Computed values

1. C₁₈H₁₆CoN₆O₂S₂ (P1̄): HSE06 hybrid DFT theoretical least direct gap 3.01 eV
2. Co3V(PO4)4 (Pm): HSE06 hybrid DFT theoretical least direct gap 1.63 eV